NiAu3 (No. 123); r²SCAN; average DOS within approximately ±0.4 eV of the Fermi level 0.853 states/eV per atom
Ba2Rh5Ge4 (No. 69), neutral nitrogen at an interstitial site, 33-atom cell; revTPSS; average DOS within approximately ±0.4 eV of the Fermi level 0.395 states/eV per atom